First-principles data

gas-phase reaction Si(nBu)F3 → SiHF3 + C4H8, C4H8: 1-butene
functional: transition-state theory on r2SCAN-D4//PBE0-D3(BJ)
remark: not checked against measurements
log10 of the high-pressure-limit rate constant in s⁻¹ at 200 °C: -21.3
log10 of the high-pressure-limit rate constant in s⁻¹ at 300 °C: -15.2
log10 of the high-pressure-limit rate constant in s⁻¹ at 400 °C: -11.0

the gas-phase reaction Sn(NMe2)2 → SnH(NMe2) + MeN=CH2
functional: transition-state theory on r2SCAN-D4//PBE0-D3(BJ)
remark: not checked against measurements; the saddle lies below the separated products
log10 of the high-pressure-limit rate constant in s⁻¹ at 200 °C: -1.1
log10 of the high-pressure-limit rate constant in s⁻¹ at 300 °C: 1.4
log10 of the high-pressure-limit rate constant in s⁻¹ at 400 °C: 3.3

gas-phase reaction Si(nPr)(OMe)3 → SiH(OMe)3 + propene
functional: transition-state theory on ωB97M-V//PBE0-D3(BJ)
remark: not checked against measurements
log10 of the high-pressure-limit rate constant in s⁻¹ at 200 °C: -23.6
log10 of the high-pressure-limit rate constant in s⁻¹ at 300 °C: -17.2
log10 of the high-pressure-limit rate constant in s⁻¹ at 400 °C: -12.7

gas-phase reaction TiCl3(OEt) → TiHCl3 + MeCHO
functional: transition-state theory on PBE0-D3(BJ)
remark: not checked against measurements; the saddle lies below the separated products
log10 of the high-pressure-limit rate constant in s⁻¹ at 200 °C: -12.7
log10 of the high-pressure-limit rate constant in s⁻¹ at 300 °C: -8.1
log10 of the high-pressure-limit rate constant in s⁻¹ at 400 °C: -4.8

gas-phase reaction BCl2(O2CH) → BHCl2 + CO2
functional: transition-state theory on PBE0-D3(BJ)
remark: not checked against measurements
log10 of the high-pressure-limit rate constant in s⁻¹ at 200 °C: -4.9
log10 of the high-pressure-limit rate constant in s⁻¹ at 300 °C: -1.8
log10 of the high-pressure-limit rate constant in s⁻¹ at 400 °C: 0.3

the gas-phase reaction AsH2(NiPr2) → AsH3 + iPrN=CMe2
functional: transition-state theory on PBE0-D3(BJ)
remark: not checked against measurements
log10 of the high-pressure-limit rate constant in s⁻¹ at 200 °C: -13.1
log10 of the high-pressure-limit rate constant in s⁻¹ at 300 °C: -8.5
log10 of the high-pressure-limit rate constant in s⁻¹ at 400 °C: -5.2

gas-phase reaction ZnHBr → Zn + HBr
functional: transition-state theory on ωB97M(2)//PBE0-D3(BJ)
remark: not checked against measurements; the program warned about an electronic state
log10 of the high-pressure-limit rate constant in s⁻¹ at 200 °C: -17.9
log10 of the high-pressure-limit rate constant in s⁻¹ at 300 °C: -12.3
log10 of the high-pressure-limit rate constant in s⁻¹ at 400 °C: -8.4

gas-phase reaction InMe2(NEt2) → InMe2(NHEt) + C2H4
functional: transition-state theory on r2SCAN-D4//PBE0-D3(BJ)
remark: not checked against measurements
log10 of the high-pressure-limit rate constant in s⁻¹ at 200 °C: -13.8
log10 of the high-pressure-limit rate constant in s⁻¹ at 300 °C: -9.0
log10 of the high-pressure-limit rate constant in s⁻¹ at 400 °C: -5.6

gas-phase reaction Zr(tBu)4 → ZrH(tBu)3 + Me2C=CH2
functional: transition-state theory on r2SCAN-D4//PBE0-D3(BJ)
remark: not checked against measurements
log10 of the high-pressure-limit rate constant in s⁻¹ at 200 °C: -2.2
log10 of the high-pressure-limit rate constant in s⁻¹ at 300 °C: 0.5
log10 of the high-pressure-limit rate constant in s⁻¹ at 400 °C: 2.4

the gas-phase reaction GaMe2(NEt2) → GaMe2(NHEt) + C2H4
functional: transition-state theory on ωB97M-V//PBE0-D3(BJ)
remark: not checked against measurements
log10 of the high-pressure-limit rate constant in s⁻¹ at 200 °C: -17.9
log10 of the high-pressure-limit rate constant in s⁻¹ at 300 °C: -12.4
log10 of the high-pressure-limit rate constant in s⁻¹ at 400 °C: -8.5

the gas-phase reaction ZnH(NMe2) → Zn + HNMe2
functional: transition-state theory on r2SCAN-D4//PBE0-D3(BJ)
remark: not checked against measurements
log10 of the high-pressure-limit rate constant in s⁻¹ at 200 °C: -10.9
log10 of the high-pressure-limit rate constant in s⁻¹ at 300 °C: -6.6
log10 of the high-pressure-limit rate constant in s⁻¹ at 400 °C: -3.6

gas-phase reaction SnH3(OH) → SnH2 + H2O
functional: transition-state theory on ωB97M-V//PBE0-D3(BJ)
remark: not checked against measurements
log10 of the high-pressure-limit rate constant in s⁻¹ at 200 °C: -10.0
log10 of the high-pressure-limit rate constant in s⁻¹ at 300 °C: -5.9
log10 of the high-pressure-limit rate constant in s⁻¹ at 400 °C: -3.0